Relaxed structures from a DFT study of Ru on Si's site at the 30° Shockley partial in Si (Fd-3m)

They can include metastable forms and reference structures, such as a clean host or a free molecule. Learned potentials proposed many of the starting structures, and made any amorphous part.

The defect in the perfect supercell (RuSi575), relaxed in r2SCAN:
576
Lattice="20.0042 -18.8602 0 20.0042 18.8602 0 0 0 15.3993" pbc="T T T"
Si 20.005 -16.502 0
Si 22.228 -15.716 0
Si 15.559 -13.36 0
Si 22.228 -13.359 0
Si 17.782 -12.574 0
Si 24.451 -12.572 0
Si 11.113 -10.217 0
Si 17.782 -10.216 0
Si 24.452 -10.215 -0.001
Si 13.336 -9.431 0
Si 20.005 -9.43 0
Si 26.676 -9.428 -0.001
Si 13.336 -7.073 0
Si 20.006 -7.072 0
Si 8.891 -6.287 0
Si 15.559 -6.287 0
Si 22.229 -6.286 0
Si 28.908 -6.282 0
Si 8.891 -3.929 0
Si 15.559 -3.929 0
Si 22.227 -3.929 0
Si 28.894 -3.928 0.001
Si 35.564 -3.928 0.001
Si 31.118 -3.156 0
Si 4.445 -3.143 0
Si 11.113 -3.143 0
Si 17.782 -3.143 0
Si 24.45 -3.143 0
Si 4.445 -0.786 0
Si 11.113 -0.786 0
Si 17.781 -0.785 0
Si 24.45 -0.786 0
Si 37.786 -0.786 0
Si 0 0.001 0
Si 6.668 0 0
Si 13.336 0 0
Si 20.004 0 0
Si 26.673 0 0
Si 33.34 -0.004 0
Si 6.668 2.358 0
Si 13.336 2.358 0
Si 20.004 2.358 0
Si 26.673 2.357 0
Si 33.34 2.355 -0.001
Si 8.891 3.143 0
Si 15.559 3.144 0.001
Si 22.227 3.144 0
Si 28.896 3.142 0
Si 35.563 3.142 0
Si 8.891 5.501 0
Si 15.558 5.501 0
Si 22.226 5.501 0
Si 28.895 5.5 0
Si 11.113 6.287 0
Si 17.781 6.287 0
Si 24.449 6.287 0
Si 31.118 6.286 0
Si 11.113 8.643 0
Si 17.781 8.645 -0.001
Si 24.449 8.644 0
Si 20.003 9.431 0
Si 26.672 9.43 0
Si 20.004 11.788 0
Si 26.672 11.787 0
Si 22.227 12.574 0.001
Si 22.226 14.931 0
Si 17.782 15.717 0
Si 18.893 -15.717 1.925
Si 18.893 -13.359 1.925
Si 25.562 -13.359 1.925
Si 14.448 -12.574 1.925
Si 21.116 -12.573 1.925
Si 14.448 -10.216 1.925
Si 21.117 -10.216 1.925
Si 27.785 -10.216 1.925
Si 10.002 -9.431 1.925
Si 16.671 -9.43 1.925
Si 23.34 -9.43 1.924
Si 10.002 -7.073 1.925
Si 16.671 -7.073 1.925
Si 23.342 -7.072 1.924
Si 30.006 -7.072 1.926
Si 12.225 -6.287 1.925
Si 18.894 -6.286 1.925
Si 25.566 -6.286 1.924
Si 32.223 -6.282 1.917
Si 5.557 -3.929 1.925
Si 12.225 -3.929 1.925
Si 18.893 -3.929 1.925
Si 25.561 -3.929 1.925
Si 32.229 -3.928 1.926
Si 7.779 -3.143 1.925
Si 14.447 -3.143 1.925
Si 21.116 -3.143 1.925
Si 27.784 -3.143 1.925
Si 34.451 -3.144 1.924
Si 1.111 -0.786 1.925
Si 7.779 -0.786 1.925
Si 14.447 -0.786 1.925
Si 21.116 -0.786 1.925
Si 27.784 -0.786 1.925
Si 34.452 -0.787 1.925
Si 3.334 0 1.925
Si 10.002 0 1.925
Si 16.67 0 1.925
Si 23.338 0 1.925
Si 30.007 -0.004 1.924
Si 36.674 0 1.925
Si 3.334 2.358 1.925
Si 10.002 2.358 1.925
Si 16.67 2.358 1.925
Si 23.338 2.358 1.925
Si 30.007 2.355 1.924
Si 36.675 2.357 1.925
Si 5.557 3.144 1.925
Si 12.225 3.144 1.925
Si 18.893 3.144 1.925
Si 25.561 3.143 1.925
Si 32.23 3.142 1.925
Si 12.225 5.501 1.925
Si 18.892 5.501 1.925
Si 25.561 5.501 1.925
Si 32.229 5.5 1.925
Si 7.78 6.287 1.925
Si 14.445 6.29 1.923
Si 21.115 6.287 1.925
Si 27.784 6.286 1.925
Si 14.445 8.65 1.922
Si 21.115 8.644 1.925
Si 27.784 8.644 1.925
Si 10.003 9.431 1.924
Si 16.668 9.432 1.923
Si 23.337 9.43 1.925
Si 16.665 11.788 1.922
Si 23.338 11.788 1.925
Si 18.89 12.574 1.923
Si 25.561 12.573 1.925
Si 18.893 14.931 1.925
Si 21.115 15.717 1.925
Si 20.005 -16.503 3.85
Si 22.227 -15.717 3.85
Si 15.559 -13.36 3.85
Si 22.227 -13.359 3.85
Si 17.782 -12.573 3.85
Si 24.45 -12.573 3.85
Si 11.114 -10.217 3.85
Si 17.782 -10.216 3.85
Si 24.45 -10.216 3.85
Si 13.337 -9.431 3.85
Si 20.005 -9.43 3.85
Si 26.673 -9.43 3.85
Si 13.337 -7.073 3.85
Si 20.006 -7.072 3.849
Si 15.56 -6.287 3.85
Si 22.229 -6.286 3.849
Si 28.895 -6.287 3.85
Si 8.891 -3.929 3.85
Si 15.559 -3.929 3.85
Si 22.227 -3.929 3.85
Si 28.896 -3.929 3.849
Si 35.562 -3.928 3.849
Si 4.445 -3.144 3.85
Si 11.113 -3.143 3.85
Si 17.782 -3.143 3.85
Si 24.45 -3.144 3.85
Si 31.118 -3.143 3.85
Si 4.445 -0.786 3.85
Si 11.114 -0.786 3.85
Si 24.45 -0.786 3.85
Si 37.786 -0.786 3.85
Si 0 0 3.85
Si 6.668 0 3.85
Si 13.336 0 3.85
Si 20.004 0 3.85
Si 26.673 0 3.85
Si 33.34 0 3.85
Si 6.668 2.358 3.85
Si 13.336 2.358 3.85
Si 26.673 2.357 3.85
Si 33.341 2.357 3.85
Si 8.891 3.144 3.85
Si 15.558 3.146 3.849
Si 22.227 3.144 3.85
Si 28.896 3.142 3.849
Si 35.563 3.143 3.85
Si 8.891 5.501 3.85
Si 15.557 5.504 3.849
Si 22.227 5.501 3.85
Si 28.895 5.5 3.849
Si 11.113 6.287 3.85
Si 17.78 6.288 3.849
Si 24.449 6.287 3.85
Si 31.118 6.286 3.85
Si 11.113 8.645 3.849
Si 17.779 8.646 3.849
Si 24.449 8.644 3.85
Si 13.334 9.432 3.848
Si 20.002 9.431 3.849
Si 13.336 11.788 3.847
Si 20.001 11.788 3.849
Si 15.557 12.575 3.848
Si 22.225 12.574 3.849
Si 22.227 14.931 3.85
Si 17.781 15.717 3.85
Si 26.673 -7.072 3.85
Si 8.891 -6.287 3.85
Si 17.781 -0.785 3.85
Si 31.118 -0.786 3.85
Si 20.004 2.358 3.85
Si 26.672 9.429 3.85
Si 26.672 11.787 3.85
Si 18.893 -15.717 5.775
Si 18.893 -13.359 5.775
Si 25.561 -13.359 5.775
Si 14.448 -12.574 5.775
Si 21.116 -12.573 5.775
Si 14.448 -10.216 5.775
Si 21.116 -10.216 5.775
Si 27.784 -10.216 5.775
Si 10.002 -9.431 5.775
Si 16.671 -9.43 5.775
Si 23.339 -9.43 5.775
Si 10.003 -7.073 5.775
Si 16.672 -7.073 5.775
Si 23.339 -7.072 5.775
Si 30.006 -7.072 5.775
Si 12.225 -6.287 5.775
Si 18.895 -6.287 5.775
Si 25.561 -6.286 5.775
Si 32.227 -6.285 5.775
Si 5.557 -3.93 5.775
Si 12.225 -3.929 5.775
Si 18.893 -3.929 5.775
Si 25.561 -3.929 5.775
Si 32.228 -3.929 5.775
Si 7.779 -3.144 5.775
Si 14.448 -3.143 5.775
Si 21.116 -3.143 5.775
Si 27.785 -3.144 5.775
Si 34.451 -3.144 5.775
Si 1.111 -0.786 5.775
Si 7.779 -0.786 5.775
Si 14.447 -0.786 5.775
Si 21.116 -0.786 5.775
Si 27.784 -0.786 5.775
Si 34.452 -0.786 5.775
Si 3.334 0 5.775
Si 10.002 0 5.775
Si 16.67 0.001 5.775
Si 23.339 0 5.775
Si 30.006 0 5.775
Si 36.674 0 5.775
Si 3.334 2.358 5.775
Si 10.002 2.358 5.775
Si 16.669 2.36 5.775
Si 23.339 2.357 5.775
Si 30.007 2.357 5.775
Si 36.675 2.357 5.775
Si 5.557 3.143 5.775
Si 12.225 3.144 5.775
Si 18.892 3.145 5.775
Si 25.561 3.144 5.775
Si 32.23 3.143 5.775
Si 12.224 5.501 5.775
Si 18.892 5.502 5.775
Si 25.561 5.501 5.775
Si 32.23 5.5 5.775
Si 7.78 6.287 5.775
Si 14.446 6.289 5.775
Si 21.115 6.288 5.775
Si 27.784 6.285 5.775
Si 14.446 8.647 5.775
Si 21.114 8.645 5.775
Si 27.784 8.643 5.775
Si 10.002 9.431 5.775
Si 16.668 9.431 5.775
Si 23.337 9.43 5.775
Si 16.667 11.788 5.775
Si 23.336 11.788 5.775
Si 18.89 12.574 5.775
Si 25.559 12.573 5.775
Si 18.892 14.931 5.775
Si 21.115 15.717 5.775
Si 20.005 -16.503 7.7
Si 22.227 -15.717 7.7
Si 15.559 -13.36 7.7
Si 22.227 -13.359 7.7
Si 17.782 -12.573 7.7
Si 24.45 -12.573 7.7
Si 11.114 -10.217 7.7
Si 17.782 -10.216 7.7
Si 24.45 -10.216 7.7
Si 13.336 -9.431 7.7
Si 20.005 -9.43 7.7
Si 26.673 -9.43 7.7
Si 13.337 -7.073 7.7
Si 20.006 -7.072 7.7
Si 26.673 -7.072 7.699
Si 8.891 -6.287 7.7
Si 15.56 -6.287 7.7
Si 22.229 -6.286 7.7
Si 28.896 -6.287 7.699
Si 8.891 -3.929 7.7
Si 15.559 -3.929 7.7
Si 22.227 -3.929 7.7
Si 28.896 -3.929 7.7
Si 35.562 -3.928 7.7
Si 4.445 -3.144 7.7
Si 11.114 -3.143 7.7
Si 17.782 -3.143 7.7
Si 24.45 -3.144 7.7
Si 31.118 -3.143 7.7
Si 4.445 -0.786 7.7
Si 11.113 -0.786 7.7
Si 17.782 -0.785 7.699
Si 24.45 -0.786 7.7
Si 31.118 -0.786 7.699
Si 37.786 -0.786 7.7
Si 0 0 7.7
Si 6.668 0 7.7
Si 13.336 0 7.7
Si 20.004 0 7.7
Si 26.673 0 7.7
Si 33.34 0 7.7
Si 6.668 2.358 7.7
Si 13.336 2.358 7.7
Si 20.004 2.358 7.7
Si 26.673 2.357 7.7
Si 33.341 2.357 7.7
Si 8.891 3.144 7.7
Si 15.558 3.145 7.7
Si 22.227 3.144 7.7
Si 28.896 3.142 7.7
Si 35.563 3.143 7.7
Si 8.891 5.501 7.7
Si 15.557 5.504 7.701
Si 22.226 5.501 7.7
Si 28.896 5.5 7.7
Si 11.114 6.287 7.7
Si 17.78 6.288 7.7
Si 24.449 6.287 7.7
Si 31.118 6.286 7.7
Si 11.112 8.645 7.7
Si 17.779 8.646 7.7
Si 24.449 8.644 7.7
Si 13.334 9.432 7.702
Si 20.002 9.431 7.7
Si 26.672 9.429 7.7
Si 13.335 11.788 7.704
Si 20.001 11.788 7.7
Si 26.672 11.787 7.699
Si 15.556 12.575 7.702
Si 22.225 12.574 7.7
Si 22.227 14.931 7.7
Si 17.781 15.717 7.7
Si 18.893 -15.717 9.625
Si 18.894 -13.359 9.625
Si 25.562 -13.359 9.624
Si 14.448 -12.574 9.625
Si 21.116 -12.573 9.625
Si 14.448 -10.216 9.625
Si 21.117 -10.215 9.625
Si 27.785 -10.216 9.624
Si 10.002 -9.431 9.625
Si 16.671 -9.43 9.625
Si 23.34 -9.43 9.625
Si 10.002 -7.073 9.624
Si 16.671 -7.073 9.625
Si 23.342 -7.072 9.626
Si 30.006 -7.072 9.623
Si 12.225 -6.287 9.625
Si 18.894 -6.287 9.625
Si 25.566 -6.286 9.626
Si 32.223 -6.282 9.634
Si 5.557 -3.929 9.624
Si 12.225 -3.929 9.625
Si 18.893 -3.929 9.625
Si 25.562 -3.929 9.624
Si 32.229 -3.928 9.623
Si 7.779 -3.143 9.625
Si 14.447 -3.143 9.625
Si 21.116 -3.143 9.625
Si 27.784 -3.143 9.624
Si 34.451 -3.144 9.625
Si 1.111 -0.786 9.625
Si 7.779 -0.786 9.624
Si 14.447 -0.786 9.624
Si 21.116 -0.786 9.624
Si 27.784 -0.786 9.624
Si 34.452 -0.787 9.624
Si 3.334 0 9.625
Si 10.002 0 9.625
Si 16.67 0 9.624
Si 23.338 0 9.624
Si 30.007 -0.004 9.625
Si 36.674 0 9.625
Si 3.335 2.358 9.625
Si 10.002 2.358 9.625
Si 16.67 2.358 9.624
Si 23.338 2.358 9.624
Si 30.008 2.355 9.626
Si 36.675 2.357 9.624
Si 5.557 3.144 9.625
Si 12.225 3.143 9.624
Si 18.893 3.144 9.624
Si 25.561 3.143 9.625
Si 32.23 3.142 9.625
Si 12.225 5.501 9.625
Si 18.892 5.501 9.625
Si 25.561 5.501 9.624
Si 32.229 5.5 9.625
Si 7.78 6.287 9.625
Si 14.445 6.29 9.627
Si 21.115 6.287 9.624
Si 27.784 6.286 9.625
Si 14.445 8.65 9.627
Si 21.115 8.644 9.624
Si 27.784 8.644 9.625
Si 10.003 9.431 9.625
Si 16.667 9.432 9.627
Si 23.337 9.43 9.624
Si 16.665 11.788 9.627
Si 23.338 11.788 9.624
Si 18.89 12.574 9.627
Si 25.561 12.573 9.624
Si 18.893 14.931 9.625
Si 21.116 15.717 9.624
Si 20.005 -16.502 11.55
Si 22.228 -15.716 11.55
Si 15.559 -13.36 11.55
Si 22.228 -13.358 11.55
Si 17.782 -12.574 11.55
Si 24.451 -12.572 11.55
Si 11.114 -10.217 11.549
Si 17.782 -10.216 11.55
Si 13.336 -9.431 11.549
Si 20.005 -9.43 11.55
Si 26.676 -9.428 11.55
Si 13.337 -7.073 11.549
Si 20.006 -7.072 11.55
Si 8.891 -6.287 11.549
Si 15.559 -6.287 11.549
Si 22.229 -6.286 11.55
Si 28.907 -6.282 11.549
Si 8.891 -3.929 11.549
Si 15.559 -3.929 11.549
Si 22.228 -3.929 11.549
Si 28.894 -3.928 11.549
Si 35.565 -3.928 11.549
Si 31.118 -3.156 11.549
Si 4.445 -3.143 11.549
Si 11.113 -3.143 11.549
Si 17.782 -3.143 11.549
Si 24.45 -3.143 11.549
Si 4.445 -0.786 11.549
Si 11.113 -0.786 11.549
Si 17.781 -0.785 11.549
Si 24.45 -0.786 11.549
Si 37.786 -0.786 11.549
Si 0 0 11.55
Si 6.668 0 11.549
Si 13.336 0 11.549
Si 20.004 0 11.549
Si 26.673 0 11.549
Si 33.34 -0.004 11.55
Si 6.668 2.358 11.549
Si 13.336 2.358 11.549
Si 20.004 2.358 11.549
Si 26.672 2.357 11.549
Si 8.891 3.143 11.55
Si 15.559 3.144 11.549
Si 22.227 3.144 11.549
Si 28.896 3.142 11.55
Si 35.563 3.142 11.55
Si 8.891 5.501 11.549
Si 15.558 5.501 11.549
Si 22.227 5.501 11.549
Si 28.895 5.499 11.55
Si 11.113 6.287 11.549
Si 17.781 6.287 11.549
Si 24.449 6.287 11.549
Si 31.118 6.286 11.55
Si 11.113 8.643 11.549
Si 24.449 8.644 11.549
Si 20.003 9.431 11.549
Si 26.672 9.43 11.549
Si 20.004 11.788 11.549
Si 26.672 11.787 11.549
Si 22.227 12.574 11.549
Si 22.227 14.931 11.549
Si 17.782 15.717 11.549
Si 24.452 -10.215 11.55
Si 26.679 -7.072 11.552
Si 31.119 -0.791 11.552
Si 33.341 2.355 11.55
Si 17.78 8.645 11.55
Si 13.33 9.434 11.559
Si 13.315 11.803 11.587
Si 15.553 12.578 11.559
Si 18.893 -15.718 13.474
Si 18.893 -13.36 13.474
Si 25.563 -13.357 13.474
Si 14.448 -12.574 13.474
Si 21.116 -12.574 13.474
Si 14.448 -10.217 13.474
Si 21.117 -10.216 13.474
Si 27.788 -10.211 13.474
Si 10.002 -9.431 13.474
Si 16.67 -9.43 13.474
Si 23.34 -9.43 13.474
Si 10.002 -7.073 13.474
Si 16.671 -7.073 13.474
Si 23.342 -7.072 13.474
Si 30.05 -7.057 13.474
Si 12.225 -6.287 13.474
Si 18.894 -6.286 13.474
Si 25.565 -6.286 13.475
Ru 32.23 -6.286 13.476
Si 32.229 -3.974 13.474
Si 5.556 -3.929 13.474
Si 12.225 -3.929 13.474
Si 18.893 -3.929 13.474
Si 25.562 -3.929 13.474
Si 34.452 -3.156 13.474
Si 7.779 -3.143 13.474
Si 14.447 -3.143 13.474
Si 21.116 -3.143 13.474
Si 27.785 -3.144 13.474
Si 1.112 -0.786 13.474
Si 7.779 -0.786 13.474
Si 14.447 -0.786 13.474
Si 21.116 -0.786 13.474
Si 27.784 -0.787 13.474
Si 34.449 -0.791 13.474
Si 3.334 0.001 13.474
Si 10.002 0 13.474
Si 16.67 0.001 13.474
Si 23.338 0 13.474
Si 30.007 -0.004 13.475
Si 36.673 -0.004 13.474
Si 3.335 2.359 13.474
Si 10.003 2.358 13.474
Si 16.67 2.358 13.474
Si 23.338 2.358 13.474
Si 30.008 2.355 13.474
Si 36.673 2.355 13.474
Si 5.558 3.145 13.474
Si 12.225 3.144 13.474
Si 18.893 3.144 13.474
Si 25.561 3.143 13.475
Si 32.229 3.142 13.474
Si 12.225 5.502 13.474
Si 18.892 5.501 13.474
Si 25.561 5.501 13.474
Si 32.229 5.5 13.474
Si 7.783 6.289 13.474
Si 14.448 6.287 13.474
Si 21.115 6.287 13.474
Si 27.784 6.286 13.474
Si 14.448 8.643 13.474
Si 21.115 8.645 13.474
Si 27.784 8.644 13.474
Si 10.014 9.434 13.474
Si 16.669 9.431 13.474
Si 23.338 9.43 13.474
Si 16.672 11.788 13.474
Si 23.338 11.788 13.474
Si 18.893 12.573 13.475
Si 25.561 12.573 13.474
Si 18.892 14.931 13.474
Si 21.115 15.717 13.474
Si 26.679 -7.072 15.397
Si 31.119 -0.791 15.397
Si 13.33 9.434 15.389
Si 13.316 11.802 15.364
Si 15.553 12.578 15.389
